Calculated properties

We ran r²SCAN on ordered AgIn0.5Al0.5SSe (P1, No. 1) and found that its harmonic mean of the directional hole effective masses is 0.505 m_e.
When Ir2O3 (R-3c) is calculated with PBEsol, the harmonic mean of the directional hole effective masses is 3.679 m_e, the modulus of rigidity (Hill average) is 93.58 GPa, the isotropic Young's modulus in the Voigt–Reuss–Hill (VRH) scheme is 251.8 GPa, the c11 is 392.8 GPa and the c12 is 248.9 GPa.
We ran HSE03 on SrPbBa2O4 (P4/mmm, No. 123) and found that its harmonic mean of the directional hole effective masses is 0.214 m_e.
When Bi2S2Se (R-3m, No. 166) is calculated with r²SCAN+D3(BJ), the harmonic mean of the directional hole effective masses is 0.716 m_e.
We ran AM05 on ordered Sn0.5Ge0.1Si0.4 (Imm2, No. 44) (remark: doubtful: the gap is so narrow that the bands may be inverted) and found that its harmonic mean of the directional hole effective masses is 0.056 m_e.
We ran r²SCAN+D3(BJ) on Zr2SnSe3S3 (P1, No. 1) and found that its harmonic mean of the directional hole effective masses is 0.633 m_e.
We ran r²SCAN on BAl2As2Sb (Pm, No. 6) and found that its harmonic mean of the directional hole effective masses is 0.233 m_e.
We ran PBEsol on ordered Cs1.5Rb0.5AuBi (Pm, No. 6) and found that its harmonic mean of the directional hole effective masses is 1.192 m_e, its modulus of rigidity (Hill average) is 4.66 GPa, its isotropic Young's modulus in the Voigt–Reuss–Hill (VRH) scheme is 12.49 GPa, its Poisson's ratio (Hill) is 0.341 and its vL (polycrystal) is 1.722 km/s.